Simulation summary

At the r2SCAN level, an O atom (bonded to 1 In and 2 Ga; 3.54 Å from the defect) at an O vacancy (charge +2; the missing O was bonded to 1 Ga and 2 Zn; nearest metals Zn at 2.3 Å, Ga at 2.3 Å, Ga at 3.0 Å, Zn at 3.2 Å and Ga at 3.8 Å) in amorphous InGaZnO4 with a low mass density of 5.53 g cm⁻³ (remark: not checked against measurements; a learned potential made the glass; includes a lasting rearrangement of the glass; without the cell's charged background, about 0.2 eV higher per unit of positive charge; with the core hole its sign may differ) shows an initial-state O 1s binding energy relative to the average for oxygen in the defect-free film of 0.45 eV and a ΔEB(O 1s, initial state) with respect to the same site in the defect-free cell of 0.14 eV.

According to r2SCAN+rVV10//rev-vdW-DF2, the splitting of adsorbed HN(CH3)2 into adsorbed N(CH3)2 and one hydrogen adatom on the silicon-terminated (210) face of TiSi (axis lengths b < c < a) (remark: the same calculation in rev-vdW-DF2 missed its lab check) has a forward barrier Ea,fwd, referenced to the adsorbed reactant of 1.22 eV and an Ea,app (from the gas-phase reactant) of -0.28 eV.